| crystal | symmetry | case | functional | result |
|---|---|---|---|---|
| RhSnSr | #129 | under uniaxial strain of +1% in the [110] direction | MACE-MPA-0 (machine-learned potential) | energy relative to the unstrained cell 0.404 meV/atom; uniaxial stress, positive in tension 0.467 GPa |
| Lu3P6YZr2 | #38 | -0.75% (010) biaxial strain | PET-OMAD-S (machine-learned potential) | energy relative to the unstrained cell 1.859 meV/atom; mean in-plane stress, positive in tension -2.047 GPa |
| In3Al2P4Sb | Imm2 | -1.6% uniaxial strain along [100] | PBEsol | energy relative to the unstrained cell 1.879 meV/atom; uniaxial stress, positive in tension -1.519 GPa |
| BiBr6Li2Na | #148 | +1.5% (0001) biaxial strain | PBEsol | energy relative to the unstrained cell 1.484 meV/atom; mean in-plane stress, positive in tension 0.537 GPa |
| CaCuFTe | #129 | -1.5% (001) biaxial strain | SevenNet-0 (machine-learned potential) | energy relative to the unstrained cell 2.356 meV/atom; mean in-plane stress, positive in tension -1.344 GPa |
| sphalerite-type cadmium(II) telluride | - | under +1.12% shear between [001] and [110] | PBEsol+D3(BJ) | energy relative to the unstrained cell 0.259 meV/atom; shear stress 0.222 GPa |
| Sc2InN3 | Immm | +1% uniaxial strain along [100] | r2SCAN | energy relative to the unstrained cell 1.198 meV/atom; uniaxial stress, positive in tension 3.503 GPa |
| AlInWO6 | P312 | -2% biaxial strain in the (10-10) plane | PET-OMat-S (machine-learned potential) | energy relative to the unstrained cell 10.70 meV/atom; mean in-plane stress, positive in tension -8.026 GPa |
| RuGa2 | Fddd | +1% biaxial strain in the (100) plane | PBEsol | energy relative to the unstrained cell 3.159 meV/atom; mean in-plane stress, positive in tension 3.582 GPa |
| titanium(IV) selenide (TiSe2) | #60 | (001) plane strained biaxially by -2.4%, remaining dimensions unchanged | rMS-RPBEl | energy relative to the unstrained cell 11.15 meV/atom; mean in-plane stress, positive in tension -3.274 GPa |
| ilmenite-type calcium tin oxide | - | under uniaxial strain of -3% in the [11-20] direction | r2SCAN+D3(BJ)-ATM | energy relative to the unstrained cell 6.248 meV/atom; uniaxial stress, positive in tension -4.824 GPa |
| CdMgS4Zn2 | #160 | under uniaxial strain of -3.6% in the [11-20] direction, other dimensions fixed | LDA | energy relative to the unstrained cell 9.518 meV/atom; uniaxial stress, positive in tension -4.173 GPa |
| chalcopyrite AgAlSe2 | I-42d | -1% uniaxial strain along [100] | PBEsol | energy relative to the unstrained cell 0.262 meV/atom; uniaxial stress, positive in tension -0.345 GPa |
| As2SSe2 | R-3m | +3% biaxial strain in the (0001) plane | rVV10 | energy relative to the unstrained cell 13.76 meV/atom; mean in-plane stress, positive in tension 3.040 GPa |
| YPb2 | Cmcm | -0.75% biaxial strain in the (100) plane | PET-MAD-S 1.6 (machine-learned potential) | energy relative to the unstrained cell 0.734 meV/atom; mean in-plane stress, positive in tension -0.556 GPa |
| Pt5Rh | #65 | -1.5% (010) biaxial strain | MACE-MPA-0 (machine-learned potential) | energy relative to the unstrained cell 5.186 meV/atom; mean in-plane stress, positive in tension -3.774 GPa |
| AlAs2B | #25 | +3% (001) biaxial strain | LDA | energy relative to the unstrained cell 16.15 meV/atom; mean in-plane stress, positive in tension 4.734 GPa |
| As4NbTa | #8 | under uniaxial strain of -3% in the [001] direction | HISS+SOC | energy relative to the unstrained cell 15.07 meV/atom; uniaxial stress, positive in tension -9.609 GPa |
| Al2PSb | Pmc21 | -0.5% biaxial strain in the (001) plane | PBEsol | energy relative to the unstrained cell 0.596 meV/atom; mean in-plane stress, positive in tension -0.749 GPa |
| chalcopyrite-type zinc tin diphosphide | - | under uniaxial strain of +1.6% in the [001] direction, other dimensions fixed | r2SCAN | energy relative to the unstrained cell 2.055 meV/atom; uniaxial stress, positive in tension 1.803 GPa |
| ilmenite zinc tin trioxide | - | -1.5% (0001) biaxial strain | PBEsol | energy relative to the unstrained cell 5.752 meV/atom; mean in-plane stress, positive in tension -5.446 GPa |
| LaLuO6Y2 | #6 | under uniaxial strain of +0.5% in the [100] direction | r2SCAN+rVV10+SOC | energy relative to the unstrained cell 0.135 meV/atom; uniaxial stress, positive in tension 0.623 GPa |
| B8 barium monoxide | - | (10-10) plane strained biaxially by +2%, remaining dimensions unchanged | vdW-DF2 | energy relative to the unstrained cell 7.762 meV/atom; mean in-plane stress, positive in tension 2.860 GPa |
| B1 strontia | - | under uniaxial strain of +2.25% in the [001] direction | PBEsol | energy relative to the unstrained cell 3.860 meV/atom; uniaxial stress, positive in tension 3.201 GPa |
| Bi2BrLaO4 | #123 | under uniaxial strain of +1.6% in the [100] direction, other dimensions fixed | vdW-DF3-opt1 | energy relative to the unstrained cell 2.187 meV/atom; uniaxial stress, positive in tension 2.420 GPa |
| R-Nb2O5 | C2/m | -3% uniaxial strain along [001] | BLYP | energy relative to the unstrained cell 8.459 meV/atom; uniaxial stress, positive in tension -6.917 GPa |
| NbPSi | #129 | under +4.5% shear between [001] and [110] | PET-OMAD-S (machine-learned potential) | energy relative to the unstrained cell 8.076 meV/atom; shear stress 3.833 GPa |
| B19 PtTi | #51 | under uniaxial strain of +1.5% in the [001] direction | MEAM (force field) | energy relative to the unstrained cell 2.410 meV/atom; uniaxial stress, positive in tension 3.292 GPa |
| AgCl4Cu3 | #121 | -1.6% (001) biaxial strain | PBEsol | energy relative to the unstrained cell 0.807 meV/atom; mean in-plane stress, positive in tension -0.401 GPa |
| HgMg3S4 | #215 | +2% (110) biaxial strain | PBEsol | energy relative to the unstrained cell 5.090 meV/atom; mean in-plane stress, positive in tension 1.807 GPa |
| CrIr3Mn3V | #187 | under uniaxial strain of +2% in the [11-20] direction, other dimensions fixed | SevenNet-l3i5 (machine-learned potential) | energy relative to the unstrained cell 3.804 meV/atom; uniaxial stress, positive in tension 4.493 GPa |
| Rh2O3(II)-type indium sesquioxide | - | under uniaxial strain of -1.5% in the [010] direction | r2SCAN | energy relative to the unstrained cell 1.849 meV/atom; uniaxial stress, positive in tension -3.165 GPa |